{"formula": "Sc4Co2Sn5", "sg": "P2/m", "xc": "DFT-r2SCAN", "electrons per atom (filled shells, Sn 5p)": 2.8, "band centre from the Fermi level (filled shells, Sn 5p) [eV]": -3.18}
{"formula": "Sr2CuIn3", "sg": "Fmmm", "xc": "DFT-r2SCAN", "electrons per atom (filled shells, Cu 3d)": 9.8, "band centre from the Fermi level (filled shells, Cu 3d) [eV]": -2.55, "electrons per atom (filled shells, In 5s)": 1.4, "band centre from the Fermi level (filled shells, In 5s) [eV]": -5.44, "electrons per atom (filled shells, In 5p)": 2.6, "band centre from the Fermi level (filled shells, In 5p) [eV]": -1.78}
{"formula": "F₉MnRb₃Zn₂", "sg": "P3̄m1", "xc": "r²SCAN+U", "electrons per atom (filled shells, F 2p)": 5.8, "band centre from the valence band top (filled shells, F 2p) [eV]": -3.88}
{"formula": "CoPd₄Zn₅", "sg": "P4/mmm", "xc": "DFT-r2SCAN", "electrons per atom (filled shells, Co 3d)": 8.0, "band centre from the Fermi level (filled shells, Co 3d) [eV]": -1.91, "electrons per atom (filled shells, Pd 4d)": 9.6, "band centre from the Fermi level (filled shells, Pd 4d) [eV]": -3.40, "electrons per atom (filled shells, Zn 3d)": 10, "band centre from the Fermi level (filled shells, Zn 3d) [eV]": -7.47}
{"formula": "CuPd₃Se₆", "sg": "R3", "xc": "DFT-r2SCAN", "electrons per atom (filled shells, Cu 3d)": 9.6, "band centre from the Fermi level (filled shells, Cu 3d) [eV]": -2.89, "electrons per atom (filled shells, Pd 4d)": 8.8, "band centre from the Fermi level (filled shells, Pd 4d) [eV]": -3.74, "electrons per atom (filled shells, Se 4p)": 4.4, "band centre from the Fermi level (filled shells, Se 4p) [eV]": -3.47}
{"formula": "CaO₆PbTe", "sg": "P312", "xc": "DFT-r2SCAN", "electrons per atom (filled shells, Te 5p)": 1.2, "band centre from the valence band top (filled shells, Te 5p) [eV]": -4.79, "electrons per atom (filled shells, O 2p)": 5.0, "band centre from the valence band top (filled shells, O 2p) [eV]": -1.93}
{"formula": "Pd₉ScTe₂", "sg": "P4/mmm", "xc": "DFT-r2SCAN", "electrons per atom (filled shells, Te 5p)": 3.9, "band centre from the Fermi level (filled shells, Te 5p) [eV]": -5.19}
{"formula": "Cs₂O₉Te₄", "sg": "I4̄2d", "xc": "DFT-r2SCAN", "electrons per atom (filled shells, Cs 5p)": 6.0, "band centre from the valence band top (filled shells, Cs 5p) [eV]": -6.91, "electrons per atom (filled shells, Te 5s)": 1.4, "band centre from the valence band top (filled shells, Te 5s) [eV]": -8.13, "electrons per atom (filled shells, Te 5p)": 1.9, "band centre from the valence band top (filled shells, Te 5p) [eV]": -4.32}